DFT results

Crystal, Space group, Case, Functional, Remark, ω_max(Γ) [cm-1]
tetragonal ZrMg3, P4/mmm, -, DFT (PBEsol), without LO-TO splitting, 261
cubic MgBa3O, Pm-3m, -, PET-OMAD-S (machine-learned potential), without LO-TO splitting, 148
rhombohedral Cd5SSe3Te, R3m, at p = 2 GPa, PET-OMAD-S (machine-learned potential), without LO-TO splitting, 290
Mg2Y3Sc, P4/mmm, -1.5% uniaxial strain along [100], DFT (PBEsol), without LO-TO splitting, 228
tetragonal PdZr8, I4/mmm, cell parameters taken from Ta8Pd, DFT (PBEsol), without LO-TO splitting, 231
rhombohedral BiKTe2, R-3m, -, DFT (r2SCAN), without LO-TO splitting, 130
rhombohedral Hg5Se2Te3, R3m, +1.5% [1-100] uniaxial strain, DFT (r2SCAN), without LO-TO splitting, 165
TiTaMnNi, F-43m, on the lattice of TiTaMnIr, MACE-MPA-0 (machine-learned potential), without LO-TO splitting, 198
Be2SSe, I-42d, at 15 GPa, DFT (PBEsol), without LO-TO splitting, 728
rhombohedral CeNaSe2, R-3m, -, DFT (r2SCAN), without LO-TO splitting, 182
rhombohedral Nb3ZrC3, R3m, -, MACE-MPA-0 (machine-learned potential), without LO-TO splitting, 590
trigonal Y2CN2O2, P-3m1, (0001) plane strained biaxially by -3%, DFT (r2SCAN), without LO-TO splitting, 2189